Computed values

| Crystal | Case | Method | Remark | Thermochemical threshold energy at 0 K [eV] |
|---|---|---|---|---|
| gas-phase ion-pair formation e⁻ + SnH2Me2 → SnH2Me⁺ + CH3⁻ + e⁻ | - | CCSD(T)//ωB97X-D3(BJ) | not checked against measurements | 10.04 |
| gas-phase dissociative electron attachment e⁻ + Mg(vinyl)Cl → MgCl⁻ + C2H3 | - | r2SCAN-D4//ωB97X-D3(BJ) | not checked against measurements | 1.35 |
| the gas-phase dissociative ionization e⁻ + RhClBr → RhBr + Cl⁺ + 2 e⁻ | - | ωB97M-V//ωB97X-D3(BJ) | not checked against measurements | 15.96 |
| gas-phase ion-pair formation e⁻ + Ru(C2Me2)(CO)3 → Ru(C2Me2)(CO)2⁻ + CO⁺ + e⁻ | C2Me2: 2-butyne | PBE0-D3(BJ)//ωB97X-D3(BJ) | not checked against measurements | 14.25 |
| dissociative attachment process e + RuO(OH)2 → O + Ru(OH)2⁻ in the gas phase | - | B2GP-PLYP-D3(BJ)//ωB97X-D3(BJ) | not checked against measurements; a ground state's spin is unsure | 3.33 |
| electron-impact dissociative attachment of CH3F gas forming CH2F and H⁻ | - | CCSD(T)//ωB97X-D3(BJ) | not checked against measurements | 3.57 |
| gas-phase dissociative electron attachment e⁻ + GeH(OMe) → Ge(OMe)⁻ + H | - | CCSD(T)//ωB97X-D3(BJ) | not checked against measurements | 2.24 |
| the gas-phase dissociative electron attachment e⁻ + BCl2(NHMe) → BCl(NHMe)⁻ + Cl | - | ωB97M-V//ωB97X-D3(BJ) | not checked against measurements | 4.50 |
| gas-phase dissociative electron attachment e⁻ + GeMeBr → GeMe + Br⁻ | - | PBE0-D3(BJ)//ωB97X-D3(BJ) | not checked against measurements | 0.34 |
| the gas-phase dissociative ionization e⁻ + V(O)Me → VMe + O⁺ + 2 e⁻ | - | r2SCAN-D4//ωB97X-D3(BJ) | not checked against measurements | 20.27 |
| ionizing electron–Pt(CO)3(NH3) collision producing Pt(CO)3 + NH3⁺ + 2e in the gas phase | - | PBE0-D3(BJ)//ωB97X-D3(BJ) | not checked against measurements | 10.27 |
| gas-phase dissociative electron attachment e⁻ + GeMe3(CH2Ph) → GeMe3⁻ + CH2Ph | - | ωB97M-V//ωB97X-D3(BJ) | not checked against measurements | 1.77 |
| gas-phase dissociative ionization e⁻ + AlH3(NHMe2) → AlH3 + HNMe2⁺ + 2 e⁻ | - | B2GP-PLYP-D3(BJ)//ωB97X-D3(BJ) | not checked against measurements | 9.53 |
| gas-phase dissociative electron attachment e⁻ + SiH2(NCMe) → SiH2⁻ + MeCN | NCMe: acetonitrile | CCSD(T)//ωB97X-D3(BJ) | not checked against measurements | -0.25 |
| gas-phase dissociative electron attachment e⁻ + SiBr(NMe2) → SiBr⁻ + NMe2 | - | r2SCAN-D4//ωB97X-D3(BJ) | not checked against measurements | 2.28 |
| gas-phase dissociative ionization e⁻ + BCl3(NCMe) → BCl2(NCMe) + Cl⁺ + 2 e⁻ | NCMe: acetonitrile | CCSD(T)//ωB97X-D3(BJ) | not checked against measurements | 16.64 |
| gas-phase dissociative ionization e⁻ + GaH2(NEtMe) → GaH2⁺ + NEtMe + 2 e⁻ | - | CCSD(T)//ωB97X-D3(BJ) | not checked against measurements | 10.55 |
| the gas-phase dissociative electron attachment e⁻ + WCl3 → WCl2⁻ + Cl | - | r2SCAN-D4//ωB97X-D3(BJ) | not checked against measurements; a ground state's spin is unsure | 2.87 |
| the gas-phase dissociative ionization e⁻ + GaMe(OMe)2 → Ga(OMe)2⁺ + CH3 + 2 e⁻ | - | ωB97M-V//ωB97X-D3(BJ) | not checked against measurements | 10.66 |
| gas-phase dissociative electron attachment e⁻ + HCOOMe → CH3OCO⁻ + H | parent molecule: methyl formate | PBE0-D3(BJ)//ωB97X-D3(BJ) | not checked against measurements | 2.97 |
| gas-phase dissociative ionization e⁻ + SnMe3(OPh) → SnMe2(OPh)⁺ (rearranged) + CH3 + 2 e⁻ | - | B2GP-PLYP-D3(BJ)//ωB97X-D3(BJ) | not checked against measurements | 9.39 |
| electron-impact dissociative attachment of HfCl(NH2)2 gas forming Hf(NH2)2 and Cl⁻ | - | B2GP-PLYP-D3(BJ)//ωB97X-D3(BJ) | not checked against measurements; the spin-orbit correction may lower a closed shell slightly too much | 1.70 |
| electron-impact fragmentation of ZrCl2(NH2) gas into the positive ion ZrCl2⁺ and the negative ion NH2⁻ | - | r2SCAN-D4//ωB97X-D3(BJ) | not checked against measurements | 11.09 |
| gas-phase dissociative ionization e⁻ + InMe2(NEt2) → InMe(NEt2) + CH3⁺ + 2 e⁻ | - | B2GP-PLYP-D3(BJ)//ωB97X-D3(BJ) | not checked against measurements | 12.41 |